Calculated properties

Task: estimate the PET-OMAD-S (machine-learned potential) result for Ag3Al7 [C2/m].
Answer: atomic volume 16.2 Å³ per atom

Q: What does DFT-LDA give for MnCo2Fe3 [P-3m1]?
A: The atomic volume is 10.5 Å³ per atom.

Task: estimate the OFR2 result for MoRh6Ga [P4/mmm].
Answer: atomic volume 13.7 Å³ per atom

Task: estimate the r2SCAN meta-GGA result for FeSbSe [P2_1/c].
Answer: atomic volume 18.0 Å³ per atom

Task: estimate the PET-OMat-S (machine-learned potential) result for V6Co5Ir [Immm].
Answer: atomic volume 12.5 Å³ per atom

Task: estimate the r²SCAN+D3(BJ) result for Zr3S2Te3Se [P1].
Answer: atomic volume 27.9 Å³ per atom

Task: estimate the r2SCAN meta-GGA result for AuSn5P4 [I4/mmm].
Answer: atomic volume 21.8 Å³ per atom

Task: estimate the DFT (PBEsol) result for NaAcPo2 [R-3m].
Answer: atomic volume 37.8 Å³ per atom

Q: What does DFT (PBEsol) give for Zn2InSb2 [P-3m1]?
A: The atomic volume is 24.3 Å³ per atom.

Q: What does r2SCAN meta-GGA give for FeAl3 [P42/mnm]?
A: The atomic volume is 15.2 Å³ per atom.

Task: estimate the HSE06 hybrid DFT result for HfBi3 [Cmcm].
Answer: atomic volume 27.7 Å³ per atom

Task: estimate the DFT (PBEsol) result for Ba3Fe2PbO9 [P-3m1].
Answer: atomic volume 13.1 Å³ per atom

Task: estimate the PET-OMAD-S (machine-learned potential) result for HgSnS [P3m1].
Answer: atomic volume 24.5 Å³ per atom

Q: What does DFT (PBEsol) give for CoNiCu2 [P3m1]?
A: The atomic volume is 10.8 Å³ per atom.

Q: What does DFT (PBEsol) give for ordered Hg0.2Zn0.8Se0.4S0.4Te0.2 [Pm]?
A: The atomic volume is 23.2 Å³ per atom.

Q: What does DFT (PBEsol) give for CaAlGeO4F [C2/c]?
A: The atomic volume is 11.4 Å³ per atom.

Q: What does DFT (PBEsol) give for ordered Cd0.75Hg0.25Sn0.5Si0.5P2 [C2]?
A: The atomic volume is 23.0 Å³ per atom.

Task: estimate the MACE-MPA-0 (machine-learned potential) result for Fe6IrPtAl8 [I4/mmm].
Answer: atomic volume 12.4 Å³ per atom

Q: What does DFT (PBEsol) give for PbGeO4 [Pnc2]?
A: The atomic volume is 11.5 Å³ per atom.

Q: What does r²SCAN+D3(BJ) give for TiPt3S3Te4Se [Cm]?
A: The atomic volume is 22.9 Å³ per atom.

Q: What does PET-OMat-S (machine-learned potential) give for TaTiCo6 [Cmmm]?
A: The atomic volume is 11.9 Å³ per atom.

Task: estimate the PET-MAD-S 1.6 (machine-learned potential) result for Nb2W8Mo [C2/m].
Answer: atomic volume 16.3 Å³ per atom

Q: What does PET-OMat-S (machine-learned potential) give for Hf4AlGeB2 [Amm2]?
A: The atomic volume is 17.5 Å³ per atom.

Q: What does r2SCAN meta-GGA give for In2GaP2Sb [Imm2]?
A: The atomic volume is 26.6 Å³ per atom.